{"compound": "CrSnO4", "space_group": "Cmmm, orthorhombic", "system": "(1 1 0) face, terminated by O over Cr", "method": "DFT (r2SCAN)", "electron work function [eV]": 6.40}
{"compound": "Th6Mg23", "space_group": "Fm-3m, cubic", "system": "(1 0 0) face, terminated by Th4Mg3 over 4 Mg", "method": "DFT (r2SCAN)", "electron work function [eV]": 3.38}